Q: What does r²SCAN give for CaZn(SeCN)4 [P-1, no. 2]?
A: The calculated density is 2.91 g/cm3, the decomposition energy (negative if stable) is 384 meV atom⁻¹ and the cohesion energy is 4.59 eV atom⁻¹.

Task: estimate the HSE result for K2ZnGeSe4 [I-4, no. 82].
Answer: calculated band gap 2.66 eV

Q: What does r2SCAN, from the optical spectrum give for Pt5InP [P4/mmm, no. 123] (wavelength: 633, thickness: 10)?
A: The intraband plasma frequency is 3.48 eV.

Q: What does r²SCAN give for BaPd3Be2 [P6/mmm, no. 191]?
A: The net spin moment is 0.00 μB/atom.

Task: estimate the HSE result for Mg3ZnO4 [Pm-3m].
Answer: net spin moment 0.00 μB/atom

Task: estimate the r²SCAN result for C14 VBe2 [P63/mmc].
Answer: calculated density 3.94 g/cm3, decomposition energy (negative if stable) -49 meV atom⁻¹, cohesion energy 4.34 eV atom⁻¹ and total density of states (TDOS) at EF 0.53 per eV per atom
Experiment gives it a density of 3.8 g/cm³ (specific gravity).

Task: estimate the r2SCAN+D4 result for (H3O)GeCl3 [R3, no. 146].
Answer: formation energy from the elements -0.92 eV atom⁻¹

Q: What does optB86b-vdW give for InC2N3 [P-1, no. 2]?
A: The calculated band gap is 2.07 eV.

Task: estimate the HSE result for BaAgTeCl [P4/nmm].
Answer: calculated min. direct gap 2.19 eV

Task: estimate the isotropic Eliashberg theory in PBEsol result for LiPb3 [Pm-3m, no. 221].
Answer: superconducting Tc within the isotropic approximation to Eliashberg theory 4.7 K

Task: estimate the r2SCAN+rVV10 result for Li4Sr3Ge2Sb2 [Immm, no. 71].
Answer: calculated density 4.21 g/cm3, decomposition energy (negative if stable) 39 meV atom⁻¹ and cohesion energy 3.20 eV atom⁻¹

Task: estimate the r²SCAN result for ScNi2P2 [I4/mmm, no. 139].
Answer: net spin moment 0.00 μB/atom